Calculated properties

GaP in F-43m, #216, (111)[-1-12] shear loading, all other σij = 0; RPBE; Cauchy shear stress at 1.4% shear strain: 0.59 GPa; Cauchy shear stress at 3.5% shear strain: 1.52 GPa; Cauchy shear stress at 7% shear strain: 3.16 GPa; Cauchy shear stress at 10.5% shear strain: 4.87 GPa; Cauchy shear stress at 14% shear strain: 6.60 GPa; Cauchy shear stress at 17.5% shear strain: 8.29 GPa
AlN, Si–S complex (SiAl–SN), +1 charge state, S = 1/2, symmetry close to Cs; HSE06; spin population summed over all Al atoms: 0.26 electrons; spin population summed over all N atoms: 0.36 electrons; spin population summed over all S atoms: 0.01 electrons; spin population summed over all Si atoms: 0.38 electrons
an As vacancy with added F near the interface of Al2O3 on As-terminated GaAs(001), 0.7 Å into the GaAs from interface 1, the upper As-terminated (001) face of GaAs against Al2O3; r2SCAN (remark: one site in one model; includes a wider rearrangement of the stack; the defect moves or rebonds away from this site; its depth differs with its charge; not checked against measurements); E_bind(F) w.r.t. F_i 8.9 Å into GaAs, positive if bound, EF = E_midgap of GaAs: 3.29 eV; fluorine binding energy (> 0 if bound) relative to the interstitial 8.9 Å within GaAs, EF at the CBM of GaAs: 2.44 eV
α-cristobalite SiO2(101) with 4.9 single silanols per nm², reaction Si-O-H* + InMe3 → Si-O-InMe2* + CH4 (next cycle's ligand exchange; following O-H* + SiCl4 → O-SiCl3* + HCl and then O-SiCl3* + H2O → O-SiCl2(OH)* + HCl and then O-SiCl2(OH)* + H2O → O-SiCl(OH)2* + HCl and then O-SiCl(OH)2* + H2O → O-Si(OH)3* + HCl; the grafted Si is bonded to one O of the surface), 1.63 nm² cell; RPBE//r2SCAN+rVV10 (remark: not checked against measurements); pre-reaction adsorption energy (negative = energetically favorable): 0.07 eV; reaction energy with reactants and products at infinite separation: -0.78 eV; reaction energy from separated reactants to separated products at the most favorable site found: -1.15 eV; E(adsorbed products before desorption) − E(separated reactants): -0.77 eV; energy of desorption of the volatile reaction product: -0.01 eV